Computed values

We ran r²SCAN+rVV10 on the reaction [C5H4N]* + Hf(OtBu)4 → OtBu* + [C5H4N]Hf(OtBu)3* (Hf(OtBu)4 = tetrakis(tert-butoxo)hafnium) at a full inhibitor layer of pyridine (bound by pyridine → C5H4N* + ½ H2; 4.7 per nm²) on clean (111) facet of Cu (slab cell with a surface area of 1.48 nm²) (remark: not checked against measurements; a surface atom is drawn up, over an unknown barrier; from a constrained structure, not a true saddle) and found that its ETS relative to the separated reactants is 3.84 eV and its activation barrier relative to the adsorbed state is 4.72 eV. We ran HSE06-D3(BJ)//r²SCAN+rVV10 on the reaction Al(NMe2)* + F* + Ga(NMe2)3(g) → Al(NMe2)2* + GaF(NMe2)2(g) at the added Al atom (originally bonded to 5 F) on α-AlF3(01-12) with one added AlF3 unit (1.92 nm² cell) (remark: not checked against measurements) and found that its reaction energy for uptake of the ligand is 0.09 eV.